crystal & space group & case & expt. & theory & result \\
\hline
TlSbF8 & P-1 & - & - & r2SCAN, averaged at 300 K & mean hole mass 11.95 mₑ \\
LiCaPtSb & #216 & - & - & DFT (r2SCAN) & net magnetic moment 0.00 μB/atom \\
LaY & P4/nmm & (110) surface & - & DFT (PBE) & work function 2.80 eV \\
ZnS (zinc sulphide) & #12 & - & ZnS (phase not stated): cohesive energy 3.18 eV per atom (printed per chemical bond, four bonds per atom pair); ZnS (wurtzite, P63mc): density 4 g/cm³ (293 to 298 K) & DFT (r2SCAN) & density 4.04 g/cm³; energy above competing phases 38 meV/atom; cohesive energy 3.16 eV/atom \\